First-principles data

With r²SCAN with half a core hole, we obtain for an O atom (neighbours Ga at 1.82 Å (which has 4 O), In at 2.08 Å (5 O), In at 2.13 Å (5 O); 2.39 Å from the defect) at an O vacancy (charge +2; the missing O was bonded to 4 In; nearest metals In at 2.4 Å, In at 2.5 Å, In at 2.6 Å, In at 3.1 Å and In at 3.2 Å) in amorphous In-Ga oxide (In:Ga = 3:1) (remark: such values missed their lab check; a learned potential made the glass; includes a lasting rearrangement of the glass) an O K-edge XANES onset shift (same atom, with defect minus without) of -0.31 eV and a defect-induced shift of the same atom's O K-edge absorption centroid of -0.36 eV. With LAK with a full core hole on r²SCAN geometries, we obtain for an O atom (neighbours Ga at 1.90 Å (which has 5 O), In at 2.09 Å (6 O), In at 2.10 Å (5 O); 2.55 Å from the defect) at an O vacancy (charge +2; the missing O was bonded to 2 In and 1 Zn; nearest metals Zn at 2.1 Å, In at 2.2 Å, In at 2.4 Å, Ga at 3.1 Å and Ga at 3.4 Å) in InGaZnO4 with an amorphous structure (remark: such values missed their lab check; a learned potential made the glass) an O K-edge XANES onset shift (same atom, with defect minus without) of -0.20 eV and a defect-induced shift of the same atom's O K-edge absorption centroid of -0.42 eV. With r²SCAN with a full core hole, we obtain for an O atom (of a hydroxyl; neighbours Zn at 2.06 Å (which has 5 O), Ga at 2.08 Å (5 O), In at 2.12 Å (6 O); H at 0.997 Å; 1.0 Å from the defect) at interstitial H (charge +1; as a hydroxyl; nearest metals Zn at 2.5 Å, Ga at 2.5 Å, In at 2.6 Å, Ga at 2.7 Å and In at 2.8 Å) in amorphous mixed oxide of indium, gallium and zinc in the atomic proportions 2:1:1 (remark: such values missed their lab check; a learned potential made the glass) an O K-edge XANES onset shift (same atom, with defect minus without) of 2.05 eV and a defect-induced shift of the same atom's O K-edge absorption centroid of 0.83 eV. Calculations on an O atom (neighbours Zn at 1.98 Å (which has 4 O), In at 2.07 Å (4 O), Zn at 2.09 Å (4 O), Zn at 2.13 Å (4 O); 2.54 Å from the defect) at an O vacancy (charge +2; the missing O was bonded to 2 In and 2 Zn; nearest metals In at 2.5 Å, Zn at 2.6 Å, Zn at 2.6 Å, Zn at 2.6 Å and In at 2.7 Å) in amorphous mixed oxide of indium, gallium and zinc in the atomic proportions 5:1:6 with r²SCAN with a full core hole (remark: such values missed their lab check; a learned potential made the glass) yield an O K-edge XANES onset shift (same atom, with defect minus without) of -0.74 eV and a defect-induced shift of the same atom's O K-edge absorption centroid of -0.23 eV. With r²SCAN with a full core hole, we obtain for an O atom (neighbours Ga at 1.83 Å (which has 4 O), Ga at 1.86 Å (5 O), Zn at 2.11 Å (5 O); 3.39 Å from the defect) at an O vacancy (charge 0; the missing O was bonded to 2 In and 2 Zn; nearest metals In at 2.0 Å, In at 2.2 Å, Zn at 2.6 Å, Zn at 3.1 Å and In at 3.7 Å) in amorphous mixed oxide of indium, gallium and zinc in the atomic proportions 2:1:2 (remark: such values missed their lab check; a learned potential made the glass; it may ionize in a larger cell) an O K-edge XANES onset shift (same atom, with defect minus without) of 0.10 eV and a defect-induced shift of the same atom's O K-edge absorption centroid of 0.15 eV. With r²SCAN with a full core hole, we obtain for an O atom (of a hydroxyl; neighbours In at 2.23 Å (which has 5 O), In at 2.26 Å (6 O), In at 2.31 Å (5 O); H at 0.995 Å; 1.0 Å from the defect) at interstitial H (charge +1; as a hydroxyl; nearest metals In at 2.6 Å, In at 2.6 Å, In at 2.7 Å, Ga at 2.8 Å and In at 3.0 Å) in amorphous mixed oxide of indium, gallium and zinc in the atomic proportions 4:2:3 (remark: such values missed their lab check; a learned potential made the glass) an O K-edge XANES onset shift (same atom, with defect minus without) of 2.00 eV and a defect-induced shift of the same atom's O K-edge absorption centroid of 0.86 eV. With r²SCAN with a full core hole, we obtain for an O atom (of a hydroxyl; neighbours Ga at 1.97 Å (which has 4 O), Zn at 2.00 Å (4 O), Zn at 2.08 Å (4 O); H at 1.013 Å; 1.01 Å from the defect) at interstitial H (charge +1; as a hydroxyl; nearest metals Ga at 2.5 Å, Zn at 2.6 Å, Zn at 2.6 Å, Zn at 2.7 Å and Zn at 2.7 Å) in amorphous mixed oxide of indium, gallium and zinc in the atomic proportions 1:3:2 (remark: such values missed their lab check; a learned potential made the glass) an O K-edge XANES onset shift (same atom, with defect minus without) of 2.09 eV and a defect-induced shift of the same atom's O K-edge absorption centroid of 1.09 eV.